formula & case & theory & remark & effective Hubbard correlation energy U of the defect at charge +1 [eV] \\
\hline
V_O near the a-Al₂O₃/1L-WSe₂ interface & 3-coordinated site (all Al) in amorphous Al₂O₃, 2.1 Å away from interface 2 & r²SCAN+rVV10 & one site in one model; not converged with the cell's size; a lower structure may be missing; the same calculation in HSE06 missed its lab check & -0.79 \\